Computed values

Ga(SO4)F in C2/c, free carriers (electrons)
functional: HSE06 with spin–orbit coupling
(S²σ/τ)_max at T = 300 K: 3.0 ×10¹⁰ W/(m K² s)
(S²σ/τ)_max at T = 600 K: 8.5 ×10¹⁰ W/(m K² s)
(S²σ/τ)_max at T = 900 K: 15 ×10¹⁰ W/(m K² s)

K2SnO2 in P212121, electrons
functional: HSE06 with spin–orbit coupling
(S²σ/τ)_max at T = 300 K: 9.9 ×10¹⁰ W/(m K² s)
(S²σ/τ)_max at T = 600 K: 20 ×10¹⁰ W/(m K² s)
(S²σ/τ)_max at T = 900 K: 25 ×10¹⁰ W/(m K² s)

Mg3Te2Se in Cc, holes
functional: r2SCAN with spin–orbit coupling
(S²σ/τ)_max at T = 300 K: 9.7 ×10¹⁰ W/(m K² s)
(S²σ/τ)_max at T = 600 K: 21 ×10¹⁰ W/(m K² s)
(S²σ/τ)_max at T = 900 K: 26 ×10¹⁰ W/(m K² s)

NaSmS2 in R-3m, electrons
functional: HSE
(S²σ/τ)_max at T = 300 K: 12 ×10¹⁰ W/(m K² s)
(S²σ/τ)_max at T = 600 K: 32 ×10¹⁰ W/(m K² s)
(S²σ/τ)_max at T = 900 K: 59 ×10¹⁰ W/(m K² s)

Ba2HfSnO6 in Fm-3m, free carriers (electrons)
functional: r2SCAN with spin–orbit coupling
maximum power factor divided by relaxation time at 300 K with a Seebeck coefficient magnitude of at least 100 μV/K: 9.0 ×10¹⁰ W/(m K² s)

sulvanite-type Cu3NbTe4, free carriers (electrons)
functional: r2SCAN with spin–orbit coupling
remark: The undoped crystal's own electrons and holes change the coefficient by 10 μV/K or more up to 10¹⁸ per cm³ at 900 K, and the second set's often at heavier doping and lower temperature too. Those values hang on the gap, and on giving electrons and holes the same relaxation time. r2SCAN usually makes a gap too narrow. HSE06 gives these bands a gap of 1.41 eV
(S²σ/τ)_max at T = 300 K: 14 ×10¹⁰ W/(m K² s)
(S²σ/τ)_max at T = 600 K: 31 ×10¹⁰ W/(m K² s)
(S²σ/τ)_max at T = 900 K: 43 ×10¹⁰ W/(m K² s)

wadeite (K2ZrSi3O9), free carriers (electrons)
functional: HSE06 with spin–orbit coupling
maximum power factor divided by relaxation time at 300 K with a Seebeck coefficient magnitude of at least 100 μV/K: 3.5 ×10¹⁰ W/(m K² s)
maximum power factor divided by relaxation time at 600 K with a Seebeck coefficient magnitude of at least 100 μV/K: 10 ×10¹⁰ W/(m K² s)

Zr6O11 in Pmm2, positive charge carriers (holes)
functional: r2SCAN with spin–orbit coupling
remark: The undoped crystal's own electrons and holes change the coefficient by 10 μV/K or more up to 10¹⁸ per cm³ at 600 K and up to 10¹⁹ at 900 K, and the second set's often at heavier doping and lower temperature too. Those values hang on the gap, and on giving electrons and holes the same relaxation time. r2SCAN usually makes a gap too narrow. HSE06 gives these bands a gap of 1.15 eV
(S²σ/τ)_max at T = 300 K: 4.2 ×10¹⁰ W/(m K² s)
(S²σ/τ)_max at T = 600 K: 8.3 ×10¹⁰ W/(m K² s)
(S²σ/τ)_max at T = 900 K: 14 ×10¹⁰ W/(m K² s)

CuGa5S8 in P-42m, positive charge carriers (holes)
functional: r2SCAN with spin–orbit coupling
(S²σ/τ)_max at T = 300 K: 16 ×10¹⁰ W/(m K² s)
(S²σ/τ)_max at T = 600 K: 29 ×10¹⁰ W/(m K² s)
(S²σ/τ)_max at T = 900 K: 32 ×10¹⁰ W/(m K² s)

Si2BP in I-42d, free carriers (electrons)
functional: HSE06 with spin–orbit coupling
(S²σ/τ)_max at T = 300 K: 9.0 ×10¹⁰ W/(m K² s)
(S²σ/τ)_max at T = 600 K: 24 ×10¹⁰ W/(m K² s)
(S²σ/τ)_max at T = 900 K: 42 ×10¹⁰ W/(m K² s)

CuInTe2 in I-42d, positive charge carriers (holes)
functional: r2SCAN with spin–orbit coupling
remark: The undoped crystal's own electrons and holes change the coefficient by 10 μV/K or more up to 10¹⁸ per cm³ at 600 K and up to 10¹⁹ at 900 K, and the second set's often at heavier doping and lower temperature too. Those values, of which some even have their sign reversed, hang on the gap, and on giving electrons and holes the same relaxation time. r2SCAN usually makes a gap too narrow. HSE06 gives these bands a gap of 0.80 eV
maximum power factor divided by relaxation time at 600 K with a Seebeck coefficient magnitude of at least 100 μV/K: 16 ×10¹⁰ W/(m K² s)
maximum power factor divided by relaxation time at 900 K with a Seebeck coefficient magnitude of at least 100 μV/K: 37 ×10¹⁰ W/(m K² s)

Ba2PdF6 in Cmce, positive charge carriers (holes)
functional: r2SCAN with spin–orbit coupling
remark: The holes are so heavy that they may hop rather than move in bands, which the calculation assumes
(S²σ/τ)_max at T = 300 K: 4.0 ×10¹⁰ W/(m K² s)
(S²σ/τ)_max at T = 600 K: 2.3 ×10¹⁰ W/(m K² s)
(S²σ/τ)_max at T = 900 K: 1.6 ×10¹⁰ W/(m K² s)

KMgH9C2O10 in P-1, free carriers (electrons)
functional: r2SCAN with spin–orbit coupling
(S²σ/τ)_max at T = 300 K: 3.2 ×10¹⁰ W/(m K² s)
(S²σ/τ)_max at T = 600 K: 8.9 ×10¹⁰ W/(m K² s)
(S²σ/τ)_max at T = 900 K: 15 ×10¹⁰ W/(m K² s)

Nb3TeI7 in P3m1, holes
functional: r2SCAN with spin–orbit coupling
remark: The undoped crystal's own electrons and holes change the coefficient by 10 μV/K or more up to 10¹⁹ per cm³ at 600 K and up to 10²⁰ at 900 K, and the second set's often at heavier doping and lower temperature too. Those values, of which some even have their sign reversed, hang on the gap, and on giving electrons and holes the same relaxation time. r2SCAN usually makes a gap too narrow. HSE06 gives these bands a gap of 1.08 eV
(S²σ/τ)_max at T = 300 K: 7.8 ×10¹⁰ W/(m K² s)
(S²σ/τ)_max at T = 600 K: 9.6 ×10¹⁰ W/(m K² s)
(S²σ/τ)_max at T = 900 K: 9.3 ×10¹⁰ W/(m K² s)

Cu2CdSnTe3S in Cm, positive charge carriers (holes)
functional: HSE06 with spin–orbit coupling
(S²σ/τ)_max at T = 300 K: 6.0 ×10¹⁰ W/(m K² s)
(S²σ/τ)_max at T = 600 K: 23 ×10¹⁰ W/(m K² s)
(S²σ/τ)_max at T = 900 K: 44 ×10¹⁰ W/(m K² s)

Rb2LiAlBi2 in Ibam, free carriers (electrons)
functional: r2SCAN with spin–orbit coupling
remark: The undoped crystal's own electrons and holes change the coefficient by 10 μV/K or more up to 10¹⁸ per cm³ at 600 K and up to 10¹⁹ at 900 K, and the second set's often at heavier doping and lower temperature too. Those values hang on the gap, and on giving electrons and holes the same relaxation time. r2SCAN usually makes a gap too narrow. HSE06 gives these bands a gap of 0.55 eV
(S²σ/τ)_max at T = 300 K: 26 ×10¹⁰ W/(m K² s)
(S²σ/τ)_max at T = 600 K: 51 ×10¹⁰ W/(m K² s)
(S²σ/τ)_max at T = 900 K: 64 ×10¹⁰ W/(m K² s)